We ran HSE06 on substitutional Bi on the Sn site (Bi_Sn) in tetragonal rutile O2Sn (charge 0, spin 1/2, about D2h symmetry, nucleus: Sn with 6 O at 2.04 to 2.08 Å, 3.78 Å from the atom with the most spin, mean of 4 alike) (remark: the isotropic part lacks core polarization) and found that its smallest-magnitude principal value of the ¹¹⁹Sn hyperfine tensor is -156 MHz, its intermediate-magnitude principal value of the ¹¹⁹Sn hyperfine tensor is -157 MHz and its largest-magnitude ¹¹⁹Sn A-tensor principal component is -166 MHz.